{"formula": "amorphous SiO₂ film surface with an areal OH density of 4.1/nm²", "case": "thiophene adsorbed, 1.45 nm² cell, gas at 10 Pa", "xc": "transition-state theory on r2SCAN+rVV10", "remark": "not checked against measurements; one patch of a glass that a learned potential made; the reference surface relaxed to a lower form; the slab has a lower form", "log10 θ_mol,eq (fractional, non-reactive) at 250 °C": -5.9}
{"formula": "amorphous Si3N4 with 4.3 NH2 and 4.3 NH per nm²", "case": "Hf(NO3)4 adsorbed, 1.16 nm² cell, gas at 10 Pa", "xc": "transition-state theory on optB88-vdW//r2SCAN+rVV10", "remark": "not checked against measurements; one patch of a glass that a learned potential made; the slab has a lower form", "log10 θ_mol,eq (fractional, non-reactive) at 250 °C": 0.0}
{"formula": "pristine Ru(0001)", "case": "MoO2Cl2 adsorbed, 1.01 nm² cell, gas at 10 Pa", "xc": "transition-state theory on r2SCAN+rVV10", "remark": "the adsorbed molecule has a nearly broken bond", "log10 θ_mol,eq (fractional, non-reactive) at 250 °C": 0.0}